1. cadmium zinc oxide CdZn<sub>2</sub>O<sub>3</sub> (space group I-4m2, #119), (100)-oriented surface, 9.9 Å thick: DFT (PBEsol) calculated E<sub>g</sub>^dir 0.599 eV
2. SiSn (space group P6<sub>3</sub>mc, #186): r2SCAN meta-GGA calculated E<sub>g</sub>^dir 0.449 eV
3. intermetallic CsNa<sub>2</sub>Bi(110) surface (space group Fm-3m, #225), 11.5 Å thick: DFT (PBEsol) calculated E<sub>g</sub>^dir 0.162 eV
4. HfSSe (space group C2/m), sheet, 2 layers: vdW-DF-cx calculated E<sub>g</sub>^dir 0.758 eV